First-principles data

1. CrFe3Se4 (P-43m): MACE-MPA-0 (machine-learned potential) lowest zone-center optical phonon frequency (negative if imaginary) 49.62 1/cm
2. Mn₅CoNi (R3m), +2% biaxial strain in the (0001) plane: HSE06 electronic DOS in a window of about ±0.2 eV centered on the Fermi energy 0.766 states/eV per atom, elastic strain energy 15.52 meV/atom, average in-plane normal stress (+ tensile, − compressive) 12.10 GPa
3. Ta₃NbO₆ (P-1): PBEsol (remark: doubtful) conduction-band effective mass 1.60 m_e
4. MgZn₂O₃ (P3m1), +2.4% uniaxial strain along [11-20]: r²SCAN elastic strain energy 2.571 meV/atom, uniaxial stress σ (positive in tension) 2.892 GPa
5. AgCd₂AlSe₄ (Cm), +1.5% uniaxial strain along [100]: PBEsol elastic strain energy 0.722 meV/atom, uniaxial stress σ (positive in tension) 0.633 GPa
6. Ti₃Cu₄ (I4/mmm): PBEsol magnetic moment per atom 0.05 Bohr magnetons per atom
7. AgCu₂Cl₄ (P-42m): PET-MAD-S 1.6 (machine-learned potential) mean atomic volume 23.6 A^3/atom
8. Ga₂AlP₃ (C222): HSE06 computed minimum direct energy gap 2.328 eV
9. VC (P6₃/mmc), started as NiAs type: WC (remark: doubtful: it includes the strain energy of another functional's geometry) ΔE (vs. Cmcm phase) -191.8 meV/atom
10. pyrochlore Bi2Sn2O7 (Fd-3m), -2% biaxial strain in the (110) plane: PBEsol (remark: doubtful) directional harmonic mean hole mass ⟨1/mh*⟩⁻¹ 2.643 m_e
11. SrAg2AlSe4 (I222): LDA electronic DOS in a window of about ±0.2 eV centered on the Fermi energy 0.317 states/eV per atom
12. CuAu-I-type PtMn, +2.25% uniaxial strain along [100]: PBEsol ρ_calc 14.77 g/cm3, average nearest-neighbor distance ⟨dNN⟩ 2.680 angstrom, shortest Pt–X distance (X in the first shell) 2.680 angstrom, d_max from Pt to its first coordination shell 2.804 angstrom, mean transverse normal strain -0.539 %